formula, system, method, remark, core-level Al 2p3/2 binding-energy shift (relative to the substrate's own line) [eV], initial-state part of the Al 2p3/2 shift (relative to the substrate's own line) [eV], final-state (screening) part of the Al 2p3/2 shift (relative to the substrate's own line) [eV]
a-Al₂O₃ functionalized with OH at 7.2 groups/nm², "surface Al atom (bonded to 4 O, and to O of the adsorbate; 3.2 Å below the adsorbate-free surface's top heavy atom; one of 2 alike) beside reacted MeCHO (bonded to the surface, from which H2O came loose), coverage 0.90 × 10¹⁴ cm⁻²", r2SCAN ΔSCF on r2SCAN+rVV10 geometries, "one small patch, and a learned potential made the glass; the surface is metastable, as it has a lower form; other products may be lower", 0.52, 0.43, 0.09